We ran vdW-DF2 on the neutral Ge vacancy (next to 1 Ni and 6 Pt) in Ge₄NiPt₄Ru (Amm2, No. 38) (30-atom supercell, referenced to the pure elements) (remark: doubtful: it includes the strain energy of another functional's geometry) and found that its formation energy E_f is -0.1 eV.
When the neutral As vacancy in AsIrTe (P2₁3, No. 198) (48-atom supercell, referenced to the pure elements) is calculated with r²SCAN, the formation energy E_f is 3.9 eV.
When the neutral Pt vacancy in Ir₉PtW₂ (P4/mmm, No. 123) (48-atom supercell, referenced to the pure elements) is calculated with GGA-PBEsol, the formation energy E_f is 1.7 eV.
When a neutral interstitial F atom in NaO (Cmce, No. 64) (in the oxygen-rich limit, using a cell of 32 atoms) is calculated with GGA-PBEsol, the formation energy E_f is -2.6 eV.
We ran GGA-PBEsol on a neutral Mn antisite on the Pd site (next to 4 Mn and 8 Pd) in AlMnPd₆ (P4/mmm, No. 123) (32-atom supercell, referenced to the pure elements) and found that its formation energy E_f is 0.3 eV.
We ran r²SCAN on the neutral Cu vacancy in CaCu₂Zr (P4/mmm, No. 123) (32-atom supercell, referenced to the pure elements) and found that its formation energy E_f is 1.0 eV.
When the neutral Ca vacancy in ordered Ba₀.₅Ca₀.₅PtGa (P3̄m1, No. 164) (24-atom supercell, referenced to the pure elements) is calculated with PET-MAD-S 1.6 (machine-learned potential) (remark: doubtful: it relaxed to a cell whose proportions differ from the given one's by over 8%), the formation energy E_f is 3.5 eV.
When a neutral Ag vacancy (site 1 of 2) in AgSbTe2 (P-3m1) (36-atom cell, from the pure elements) is calculated with MACE-MPA-0 (machine-learned potential), the formation energy E_f is 0.4 eV.